Simulation summary

* NiSi (nickel monosilicide) (Pnma), point defect Pᵢ, most stable site, P takes a site of Ni and pushes that atom out, P next to 3 Ni and 4 Si, host Ni displaced off the lattice sites: r²SCAN shortest P-Ni distance 2.14 Å, shortest P-Si distance 2.22 Å, distance of P from the nearest ideal Ni site (a vacated one) 0.54 Å